Simulation summary

According to r2SCAN, the point defect Ru_{Bi} in Bi2O2Se (space group I4/mmm) (1-in-18 replacement) (remark: doubtful: the run may have ended in a false, metastable or unconverged electronic or spin state) has a net spin moment of the cell of 1 μB and a largest spin moment on one atom of 0.989 μB.

According to DD-r²SCANH, the point defect Zn_{Cu} in CsK4CuO2Se (space group P4/mmm) (1-in-4 replacement) (remark: doubtful) has a net spin moment of the cell of 1 μB.

According to PBEsol, Ga substituting for B in MnB2SnO6 (space group R-3) (1 in 8) has a net spin moment of the cell of 20 μB and a largest spin moment on one atom of 4.359 μB.

At the r2SCAN level, the neutral point defect V_{Cl} in vacancy-ordered double perovskite K2TiCl6 (supercell of 36 atoms) shows a net spin moment of the cell of 1 μB and a largest spin moment on one atom of 0.404 μB.

According to mTASK, the point defect Ru_{Ta} (site 2 of 2) in Bi4Ta2O11 (space group P-1) (1-in-4 replacement) has a net spin moment of the cell of 2.999 μB and a largest spin moment on one atom of 2.126 μB.

At the optPBE-vdW level, a substitutional vanadium impurity at the Zr site in MgZrNb2O8 (space group P2) (1-in-4 replacement) shows a net spin moment of the cell of 0.999 μB and a largest spin moment on one atom of 0.916 μB.

At the SCAN+rVV10 level, a neutral Nb-on-Te antisite in Rb3NbSe3Te (space group R3m) (32-atom cell) shows a net spin moment of the cell of 5 μB and a largest spin moment on one atom of 2.613 μB.

At the PBEsol level, the neutral point defect Ru_{Fe} in Mg2RuFeO6 (space group R3) (supercell of 40 atoms) (remark: doubtful) shows a net spin moment of the cell of 6.055 μB and a largest spin moment on one atom of 3.219 μB.

According to r²SCAN+D3(BJ), the point defect As_{Te} (next to 4 Cd) in Mg3Cd3Se4Te2 (space group P3m1) (1-in-8 replacement) (remark: doubtful: the moment doesn't fit the electron count, so bands are partly filled on this k-mesh) has a net spin moment of the cell of 0.556 μB and a largest spin moment on one atom of 0.167 μB.

At the PBEsol level, the point defect H_{O} (site 2 of 2) in PdSO4 (space group C2/c) (1-in-32 replacement) shows a net spin moment of the cell of 1 μB and a largest spin moment on one atom of 0.368 μB.

At the r2SCAN level, a substitutional vanadium impurity at the Te site (site 4 of 5) in Ga7Te10 (space group R32) (1-in-20 replacement) shows a net spin moment of the cell of 3 μB and a largest spin moment on one atom of 2.432 μB.

At the HSE03 level, the neutral point defect Zr_{Li} (site 1 of 2) in Li2MnZrSe4 (space group P2/m) (supercell of 32 atoms) (remark: not the ground state) shows a net spin moment of the cell of 19.01 μB and a largest spin moment on one atom of 4.572 μB.

At the r²SCAN+D3(BJ)-ATM level, V substituting for Ge in thortveitite-type Sc2Ge2O7 (space group C2/m) (25% V) shows a net spin moment of the cell of 1 μB and a largest spin moment on one atom of 0.791 μB.

According to r2SCAN, the neutral point defect V_{Bi} in K4Ag2SbBi (space group Amm2) (supercell of 32 atoms) (remark: doubtful: the moment doesn't fit the electron count, so bands are partly filled on this k-mesh) has a net spin moment of the cell of 0.745 μB and a largest spin moment on one atom of 0.022 μB.

At the LDA level, the point defect Sc_{Ti} in ordered Hf0.5Ti0.5O2 (space group Pnc2) (1-in-4 replacement) (remark: doubtful: the moment doesn't fit the electron count, so bands are partly filled on this k-mesh) shows a net spin moment of the cell of 0.897 μB and a largest spin moment on one atom of 0.085 μB.

At the r2SCAN level, the point defect Se_{Br} (5-fold site) in K2NiBr5 (space group I4mm) (1-in-20 replacement) shows a net spin moment of the cell of 3 μB and a largest spin moment on one atom of 0.966 μB.

At the r²SCAN+rVV10 level, the neutral point defect V_{K} in elpasolite-type K2LiFeF6 (space group Fm-3m) (supercell of 30 atoms) shows a net spin moment of the cell of 14 μB and a largest spin moment on one atom of 4.113 μB.

According to HSE06, the point defect Al_{Si} (site 4 of 4) in Ti3Si4C7 (space group R3m) (x_Al = 25%) (remark: doubtful) has a net spin moment of the cell of 0.375 μB and a largest spin moment on one atom of 0.204 μB.

According to r²SCAN+D4, the point defect Sb_{Te} (3-fold site) in BiTeO4 (space group P1) (1-in-8 replacement) has a net spin moment of the cell of 1 μB and a largest spin moment on one atom of 0.143 μB.

According to r2SCAN, the point defect Te_{Bi} in rhombohedral Ba2BiTaO6 (1-in-4 replacement) has a net spin moment of the cell of 1 μB and a largest spin moment on one atom of 0.134 μB.

At the HSE06 level, the neutral point defect Ge_{i} in FeNi2GeO6 (space group R3) (supercell of 40 atoms) shows a net spin moment of the cell of 36 μB and a largest spin moment on one atom of 4.115 μB.

At the PBEsol level, the neutral point defect F_{i} in ordered Rb0.8K0.2F (space group Immm) (supercell of 30 atoms) shows a net spin moment of the cell of 1 μB and a largest spin moment on one atom of 0.471 μB.

At the r²SCAN+rVV10 level, a neutral Se-on-Cr antisite (next to 3 S and 3 Se) in Cr2S3Se (space group P3m1) (24-atom cell) (remark: doubtful: the moment doesn't fit the electron count, so bands are partly filled on this k-mesh) shows a net spin moment of the cell of 5.06 μB and a largest spin moment on one atom of 2.361 μB.

At the PBEsol level, Co substituting for Nb in rhombohedral KNbO3 (space group R3m) (1 in 7) shows a net spin moment of the cell of 2 μB and a largest spin moment on one atom of 1.121 μB.

According to PBEsol, the point defect P_{O} in Ca4IrO6 (space group R-3c) (x_P = 4.17%) has a net spin moment of the cell of 1 μB and a largest spin moment on one atom of 0.282 μB.

According to SOGGA, the point defect Ge_{As} (site 4 of 6) in InAl4BAs6 (space group P3m1) (1-in-24 replacement) (remark: doubtful: the moment doesn't fit the electron count, so bands are partly filled on this k-mesh) has a net spin moment of the cell of 0.744 μB and a largest spin moment on one atom of 0.049 μB.

At the r2SCAN level, the neutral point defect V_{K} in CsKSb3 (space group Fmmm) (supercell of 30 atoms) (remark: doubtful) shows a net spin moment of the cell of 0.000 μB and a largest spin moment on one atom of 0.000 μB.

At the PBEsol+U level, the neutral point defect Mg_{i} in MgV2O6 (space group C2/m) (supercell of 27 atoms) shows a net spin moment of the cell of 2.002 μB and a largest spin moment on one atom of 1.002 μB.

According to SCAN+rVV10, the neutral point defect V_{As} (site 7 of 7) in Ga3Al5PAs7 (space group Pm) (supercell of 32 atoms) (remark: doubtful) has a net spin moment of the cell of 0.986 μB.

According to PBEsol+SOC, the point defect Rh_{Mg} (4-fold site) in Mg3Nb6O11 (space group P-3m1) (1-in-6 replacement) has a net spin moment of the cell of 2.981 μB, a largest spin moment on one atom of 1.740 μB and a largest orbital moment on one atom, in size of 0.316 μB.

At the PBEsol level, the point defect Ga_{Ge} in K2CdGeO4 (space group I-4) (1-in-4 replacement) shows a net spin moment of the cell of 1 μB and a largest spin moment on one atom of 0.129 μB.

At the LDA level, Rh substituting for Hf in HfO2 (space group P42/nmc) (1 in 8) shows a net spin moment of the cell of 1 μB and a largest spin moment on one atom of 0.631 μB.